r²SCAN predicts that Ta2VO6 (C2/m) has a ΔEf of -2.89 eV atom⁻¹.